At the r2SCAN molecular dynamics level, one impact of a neutral 6.8 eV Xe atom on bare Pt(111) (incident at 30° from the normal, on a line that passes 1.11 Å from Pt at the top and 1.77 Å from Pt at the top, slab at 0 K) (remark: one trajectory, not a mean) shows a maximum Xe penetration depth (measured from the highest target atom, negative above it) of -1.59 Å, a minimum projectile–Pt distance along the trajectory of 2.18 Å and an energy of the most energetic Pt recoil in the target of 1.94 eV.